Computed values

When a sodium–magnesium defect pair (Na_i–Mg_Si) in α-quartz silicon dioxide is calculated with DFT-HSE06 (remark: the host may rearrange around Mg_Si–Na_i(+1)), the M_tot (q = +1) is 0 μ_B.
When P2O3 (diphosphorus trioxide) (space group P2_1) is calculated with r2SCAN+rVV10, the E_hull is 165 meV atom⁻¹, the E_coh is 4.78 eV/atom and the volumetric mass density is 2.61 g/cm³. Measurements on P4O6 (P21/m) find a cohesive energy of 4393.7 kJ/mol (enthalpy of atomisation at 298 K) and a density of 2.135 g/cm³ (294 K, dilatometry).
We ran r2SCAN with HSE06 band edges on a hydrogen interstitial (H_i) in Dy3AgGeS7 (space group P6_3) (remark: 4f levels left out) and found that its (+/-) level relative to the valence band maximum is 1.57 eV and its (+/-) level's depth below the conduction band minimum is 1.36 eV.
We ran r2SCAN+rVV10 with HSE06 band edges on a nitrogen atom occupying a selenium lattice site (N_Se) in Sc2TeSe2 (space group Immm) (growth conditions giving the lowest defect formation energy) and found that its formation energy E_f of the defect with charge 0 for a Fermi level at the top of the valence band is 1.60 eV and its formation energy E_f of the defect with charge -1 for a Fermi level at the top of the valence band is 1.61 eV.
When zinc on the copper site (Zn_Cu) in AgCuZnSnTe4 (space group I-4) (growth conditions giving the lowest defect formation energy) is calculated with r2SCAN+rVV10 with HSE06 band edges, the defect formation energy at mid-gap is 0.37 eV.
We ran DFT-r2SCAN on a (10-12)-oriented surface of AgSbTeO6 (space group P-31c) (top layer 2 O, then 2 O and SbTe) and found that its specific surface energy is 0.9 J/m².
When a (101)-oriented surface of HoRh2Ge2 (space group I4/mmm) (top layer half a layer of Ho, then Rh) is calculated with DFT-r2SCAN, the outward relaxation of surface Ho atoms relative to the slab center is -0.36 Å.
When Be on Al's site next to Y on Al's site in wurtzite AlN (space group P63mc) is calculated with DFT-HSE06 (remark: the host may rearrange around Be_Al–Y_Al(+1); shallow levels aren't counted), the most positive stable net charge is 1 e.
When Mg on Er's site in TbErAg2Se4 (space group Cmm2) (in the growth that favours it most) is calculated with r2SCAN with HSE06 band edges, the defect formation energy at mid-gap is -0.16 eV.
When a tellurium atom occupying an antimony lattice site (Te_Sb) in MgSb2O4 (space group P4_2/mbc) is calculated with DFT-HSE06, the (+/0) level relative to the valence band maximum is 2.69 eV, the (+/0) level's depth below the conduction band minimum is 0.73 eV, the (0/-) level relative to the valence band maximum is 2.74 eV, the (0/-) level's depth below the conduction band minimum is 0.69 eV, the (-/3-) level relative to the valence band maximum is 3.34 eV and the (-/3-) level's depth below the conduction band minimum is 0.08 eV.
When the random-alloy phase of MgW0.25Mo0.75O4 (space group P2/c) is calculated with DFT-HSE06, the band gap from the valence band maximum to the conduction band edge near k = (0, 0.34, 0) is 4.14 eV, the band gap from the valence band maximum to the conduction band edge near k = (0.26, 0.36, −0.25) is 4.31 eV, the band gap from the valence band maximum to the conduction band edge near k = (0.5, 0.44, 0) is 4.31 eV, the band gap from the valence band maximum to the conduction band edge near k = (0.4, 0.29, 0.11) is 4.33 eV and the band gap to the lowest conduction state at the zone centre (Γ) is 4.42 eV.
We ran DFT-r2SCAN on a (001)-oriented surface of K2MoO3S (space group C2/m) (top layer S, then O, from the bulk band edges) and found that its E_vac − E_CBM is 3.3 eV.